First-principles data

formula; space group; system; method; remark; result
hexagonal Mg3YZn3; #176; (0001) surface, film 6.8 angstroms in thickness; LDA; -; mean density of states in a window of roughly ±0.2 eV centred on EF 0.633 states/eV per atom
Y2Ru3Cu; R-3m; neutral Cu-on-Ru antisite, 24-atom cell, from the pure elements; r²SCAN-L; doubtful: it includes the strain energy of another functional's geometry; defect formation enthalpy ΔHf 0.0 eV
monoclinic GaIn3SbP2As; #8; -; MACE-MPA-0+D3(BJ) (machine-learned potential); -; "vL (polycrystal) 4.244 km s⁻¹; shear sound speed (polycrystalline) 2.157 km s⁻¹; ΘD (elastic) 239.4 K"
monoclinic Sc2Ag2Ti2Se5S3; #8; -; B1WC; doubtful: it includes the strain energy of another functional's geometry; energy relative to the composition-weighted average of ScAgTiS4 and ScAgTiSe4 in their Imma forms 11.41 meV/atom
monoclinic ScHfTe4; #10; Ti_Hf center, 1/4 substitution; GAM; -; mean density of states in a window of roughly ±0.4 eV centred on EF 0.405 states/eV per atom
rhombohedral YPdAu4; #160; Pt_Pd center, dopant: Pt, 25%; PBEsol; -; mean density of states in a window of roughly ±0.4 eV centred on EF 0.418 states/eV per atom
orthorhombic Y3C; #71; Zr_Y center (site 1 of 2), 1/27 substitution; HSE06; -; substitution energy -0.1 eV
cubic Sc2RuNi; #225; (1 1 0) surface, film 6.7 angstroms in thickness; r²SCAN+rVV10; -; mean density of states in a window of roughly ±0.2 eV centred on EF 0.636 states/eV per atom
tetragonal Ca3MgIn4; #123; -; PBEsol; -; frequency of the lowest Γ-point optical mode (negative values denote imaginary frequencies) 51.08 cm^-1
GeO2; C2/m; (001) surface, 10.6 Å film; HISS; -; electron affinity χ 4.7 eV
tetragonal LaAg2Zn2; #139; (1 0 0) surface, film 4.3 angstroms in thickness; HSE06; -; E_vac − EF 3.7 eV
SnGe2Si4; C2; B substituting for Si (site 2 of 8), 1 in 16; r²SCAN; -; "unit-cell parameter a 5.588 angstrom; length of lattice vector b 39.72 angstrom; lattice parameter c 3.951 angstrom; ⟨d⟩ from the doped site to its 4 NNs 2.136 angstrom; volume change per atom -2.965 %"